Calculated properties

Compound  Symmetry  System  Method  Remark  Result
the reaction CH3C(CH)CH* → CH3CCH* + CH* on Si-terminated Mo3Si(110)  -  -  r2SCAN+rVV10//rev-vdW-DF2  not checked against measurements  ΔE of reaction with adsorbates at infinite separation 0.81 eV
Sn-on-Ga substitutional defect near the amorphous Al$_{2}$O$_{3}$/amorphous InGa$_{3}$Zn$_{2}$O$_{8}$ heterointerface  -  0.7 Å deep in a-InGa$_{3}$Zn$_{2}$O$_{8}$, measured from interface 1  HISS  one site in one model; shallow levels aren't counted; includes a wider rearrangement of the stack  equilibrium trap charge state with E$_{F}$ at E$_{v}$ of a-InGa$_{3}$Zn$_{2}$O$_{8}$ 1 e; stable charge state at the CBM of amorphous InGa$_{3}$Zn$_{2}$O$_{8}$ -1 e
substitutional nitrogen impurity (N_O) in low-density (5.24 g cm⁻³) amorphous InGaZnO$_{4}$  -  Fermi energy at the conduction band edge, ½N$_{2}$ and ½O$_{2}$ reference states, O site formerly bound to Ga (1.82 Å), Zn (1.90 Å), In (2.11 Å)  HSE06  a learned potential made the glass; not checked against measurements, and a related check on crystals missed; one site in one model; includes a lasting rearrangement of the glass  E$_{form}$, charge state -1 3.76 eV
non-crystalline HfO$_{2}$ with 6.7 surface OH groups per square nanometer  -  HfCl4 adsorbed on a full inhibitor layer of 3-hexyne (bound by hexyne + H* → C6H11*; 2.5 per nm²), less one molecule per cell,, supercell area 1.19 nm², p$_{gas}$ = 10 Pa  transition-state theory on rev-vdW-DF2//r2SCAN+rVV10  not checked against measurements; one patch of a glass that a learned potential made; with estimated vibrations  log10(θ) at adsorption-desorption equilibrium for the intact molecule, 250 °C, reactions ignored -0.2
diamond cubic Si  -  Au–H defect pair ($\mathrm{Au_{Si}}$–$\mathrm{H_{i}}$), charge 0, spin 1, about Cs symmetry, nucleus: Si with 1 H at 1.69 Å, 3 Si at 2.33 to 2.35 Å and 1 Au at 2.55 Å, 2.55 Å from the atom with the most spin  r2SCAN on HSE06 geometries  the ground state is unsure; the isotropic part lacks core polarization  ²⁹Si isotropic hyperfine coupling constant -6.44 MHz; b(²⁹Si) (A∥ = a + 2b) -5.93 MHz
4-layer stack of MoSi2N4 in AbBcBbA BcCaCcB AbBcBbA BcCaCcB stacking  -  registry given bottom first, anions in caps  HSE06 on r2SCAN+rVV10 geometries  not checked against measurements  proportion of the conduction-band-edge state localised in layer 1 from the bottom 0.00 %; proportion of the conduction-band-edge state localised in layer 2 from the bottom 100 %; proportion of the conduction-band-edge state localised in layer 3 from the bottom 0.00 %; proportion of the conduction-band-edge state localised in layer 4 from the bottom 0.00 %
pristine C54 TiSi$_{2}$(001)  -  surface Ti atom (bonded to 7 Si, and to O of the adsorbate; 0.1 Å above the adsorbate-free surface's top heavy atom) beside intact adsorbed AlMe2(OiPr), adsorbed at an areal density of 0.64/nm²  RPBE ΔSCF on r2SCAN+rVV10 geometries  its lab check passed, but had no case like this; the thin slab distorts; the surface is metastable, as it has a lower form; its calibration, in a metal, may not carry over; a bond of the surface opens  Ti 2p3/2 core-electron binding energy (CEBE) from E$_{F}$ on a scale anchored to one measured line 454.14 eV
Mo solute at the Σ13 (31$\bar{4}$0)/[0001] symmetrical tilt grain boundary of hcp Ru  -  0.83 nm² per solute atom  r²SCAN  not checked against measurements; the host has moments that may be an artifact  surface segregation energy from a substitutional site in bulk Ru, solute left at its as-cleaved site (negative if bound) -0.07 eV
NiAs-type ScTe  -  structure optimized with r2SCAN  r2SCAN + Boltzmann transport with a constant mean free path  not checked against measurements; without dispersion, so weakly bound layers or chains may lie too far apart  [ρ(B) − ρ(0)]/ρ(0) (orbital, B ⊥ J, mean of three axes, Bλ = 100 T nm) 0.69 %; [ρ(B) − ρ(0)]/ρ(0) (orbital, B ⊥ J, mean of three axes, Bλ = 1000 T nm) 23 %; orbital Δρ/ρ (B ∥ I, three-axis average, Bℓ = 100 T nm) 0.30 %; orbital Δρ/ρ (B ∥ I, three-axis average, Bℓ = 1000 T nm) 11 %
ordered Sc$_{0.125}$Al$_{0.875}$N  Cm  Zn in an interstitial position ($\mathrm{Zn_{i}}$), ordered alloy  DD-RSH-CAM  -  shortest Zn–N separation, defect charge +2 1.94 angstrom; shortest Zn–N separation, defect charge 0 1.89 angstrom; shortest Zn–N separation, defect charge -1 1.83 angstrom; shortest Zn–N separation, defect charge -2 1.87 angstrom
nucleophilic cleavage by F⁻ of the Si–N bond in the Si(OH)$_{3}$-NHSiH$_{3}$ cluster model of Si3N4 in aqueous media  -  no further explicit waters, etchant at 1 mol/L, associative path  ωB97M-V/SMD//B3LYP-D4  this method missed its lab check; with so few waters the separated reactants lie too high, so the etchant seems too reactive; ωB97M-V's Si-N barriers are far below those from measured etch rates  ΔG‡(25 °C, largest rise from reactants or any earlier minimum) 79.8 kJ/mol; log10 of the reaction rate per bond in 1/s from the Eyring equation at 25 °C with 1 M etchant -1.2; Eyring log(k$_{2}$/M⁻¹ s⁻¹) per bond at 25 °C and infinite dilution 7.4
gas-phase reaction In(iPr-fmd)3 + NH3 → In(NH2)(iPr-fmd)2 + HiPr-fmd  -  iPr-fmd: N,N'-diisopropylformamidinato  ωB97M-V//PBE0-D3(BJ)  not checked against measurements  reaction enthalpy at 298 K 84.3 kJ/mol; ΔG$_{r}$ at 298 K and 1 bar 56 kJ/mol; ΔG$_{r}$ at 500 K and 1 bar 35 kJ/mol; ΔG$_{r}$ at 700 K and 1 bar 14 kJ/mol
Hf vacancy on the Hf/Si-terminated (110) surface of FeB-type HfSi  -  bulk-truncated surface  PBEsol + transition-state theory with r2SCAN vibrations  the same calculation in r2SCAN missed its lab check on pure metals' adatoms; another, rearranged cut of this plane is lower; this ideal face wouldn't be stable in equilibrium  log₁₀(D$_{∥}$ / cm² s⁻¹) of the defect at 300 °C, parallel to [001] -33.9
the gas-phase reaction InF3(OH2) → InF3 + H2O  -  -  a collision-limit estimate on ωB97M-V//PBE0-D3(BJ)  not checked against measurements  maximum possible log10 k∞ at 200 °C, k∞ in s⁻¹ 5.8; maximum possible log10 k∞ at 300 °C, k∞ in s⁻¹ 7.6; maximum possible log10 k∞ at 400 °C, k∞ in s⁻¹ 8.9
non-crystalline SiO$_{2}$ with 4.1 surface OH groups per square nanometer  -  bis(ethylcyclopentadienyl)ruthenium adsorbed on a full inhibitor layer of hexamethyldisilazane (bound by SiMe3(NHSiMe3) + H* → SiC3H9* + SiC3H11N; 2.8 per nm²), supercell area 1.45 nm², p$_{gas}$ = 10 Pa  transition-state theory on HSE06-D3(BJ)//r2SCAN+rVV10  not checked against measurements; one patch of a glass that a learned potential made; the slab has a lower form; with estimated vibrations  log10(θ) at adsorption-desorption equilibrium for the intact molecule, 250 °C, reactions ignored -9.3
the aqueous cleavage of the Si-H bond of Si(OH)F2-H by OH⁻  -  3 further explicit waters, etchant at 1 mol/L, associative path  DLPNO-CCSD(T)/CBS//B3LYP-D4 plus ωB97M-V/SMD solvation  this method missed its lab check  ΔG(separated reactants → reactant complex) at 25 °C -38.7 kJ/mol; first transition-state Gibbs energy referenced to infinitely separated reactants (silicon–oxygen bond formation and 2 hydrogen transfers, 25 °C) 23.3 kJ/mol; G(first intermediate, adduct) − G(separated reactants) at 25 °C -52.9 kJ/mol; G$_{rel}$(TS2) at 25 °C (Si–H bond rupture, isolated reactants = 0) 27.8 kJ/mol; Gibbs free energy change at 25 °C from the separated reactants to the second intermediate, with the bond broken and a new group bonded to the central atom 12.7 kJ/mol; free energy of the third transition state (2 hydrogen transfers) relative to the isolated reactants at 25 °C 19.6 kJ/mol
gaseous CH3CF2  -  name: 1,1-difluoroethyl radical  binary-encounter-Bethe (BEB) theory on Hartree-Fock orbitals with an ωB97M-V threshold  not checked against measurements  electron energy at the peak of the ionisation cross section 101 eV
OH- and NH-terminated β-Si$_{3}$N$_{4}$(0001) (6.0 OH/nm², 6.0 NH/nm²)  -  reaction O-H* + MoO2(acac)2 → O-MoO2(acac)* + Hacac (MoO2(acac)2 = bis(acetylacetonato)dioxomolybdenum), 1.50 nm² supercell  optB88-vdW//r2SCAN+rVV10  r2SCAN+rVV10 missed its lab check on barriers; the slab has a lower form  ΔE‡ (from the adsorbed state) 0.65 eV; energy of the transition state with respect to the separated reactants -0.90 eV
a 3-atom Cu cluster on bare cubic TaN(100), distorted  -  lowest form found, unreacted with the surface  r2SCAN+rVV10  this method missed its lab check; the slab's magnetism may be an artefact; a soft, vacancy-free slab, unlike the real crystal  cluster binding energy per atom vs. separated adatoms on the surface (positive = bound) 0.63 eV; ΔE for detaching one adatom to infinite separation on the surface 0.91 eV; excess energy per atom relative to the bulk metal 1.11 eV; binding energy per atom relative to free atoms (positive = bound) 3.02 eV
YGe$_{3}$  Cmcm  r2SCAN-relaxed structure, c < a < b  PBEsol  -  ballistic-limit conductance per cross-sectional area, current crossing the (111) plane 0.531 ×10¹⁵ S/m²
EtCOOH adsorbed on bare α-Al2O3(0001)  -  molecular adsorption, coverage 0.73 nm⁻²  r2SCAN+rVV10  at best metastable, as a reacted form is lower in r2SCAN+rVV10  sum of the net atomic Bader charges over the adsorbate 0.00 e; vacuum level shift upon adsorption -0.85 eV
second transition state in the aqueous oxidation of the Si-H bond of Si(NH2)3-H (a cluster model of hydrogen-rich nitride or polysilazane) by HO2⁻  -  3 further explicit waters, etchant at 1 mol/L, multistep oxidation; at this point: H-O forms, Si-H breaks, O-O breaks and H transfer  B3LYP-D4/C-PCM  -  r(Si–H_leaving) 1.640 angstrom; imaginary-mode frequency ν$_{i}$ (magnitude) 680 cm-1
bare Mo(110) versus amorphous Si3N4 with 4.3 NH2 and 4.3 NH per nm²  -  initial uptake of bis(tert-butylimido)bis(dimethylamido)molybdenum after the inhibitor acetic acid (100 Pa; a layer with a one-molecule gap in each cell wherever it stays), precursor at 10 Pa  transition-state theory on optB88-vdW//r2SCAN+rVV10 (no better than guessing on published processes)  r2SCAN+rVV10 missed its lab check on sticking probabilities; first steps on ideal surfaces, not a film's selectivity; one patch of a glass that a learned potential made; the limits are for a further step that takes 1 s or no time; the slab has a lower form; this approach missed its lab check on selectivity; uptake on Si3N4 is rough  lower limit of log10 of the uptake-rate ratio Mo(110)/Si$_{3}$N$_{4}$ at 150 °C 0.8; upper limit of log10 of the uptake rate on Mo(110) over that on Si$_{3}$N$_{4}$ at 150 °C 16.1
orthorhombic antipolar ZrO$_{2}$ (space group No. 61, Pbca) containing magnesium on 3.12% of its cation sites and charge-balancing oxygen vacancies on 1.56% of its O sites  -  on a (111) polar-phase template at -1% epitaxial strain, in its own energetically favored orientation, one Zr$_{31}$MgO$_{63}$ quasirandom configuration  r2SCAN+rVV10  not checked against measurements  theoretical E$_{g}$ (counting any defect levels) 4.10 eV